DFT results

- (2×1) Si(100) with Cl on every dimer atom, one each, etch step (*Ge)SiCl3 → *GeCl + SiCl2(g) (SiCl2 leaving; once the site has reacted with 2 Cl2; Ge in place of two of the site's Si neighbours), 1.18 nm² cell: ωB97M-V//r2SCAN+rVV10 (remark: r2SCAN+rVV10 missed its lab check on barriers; includes the strain of a crowded layer) activation barrier 1.40 eV, activation energy of the reverse reaction, measured from the adsorbed products 0.31 eV, effective barrier including desorption, defined as the largest rise from any state to a later state 1.40 eV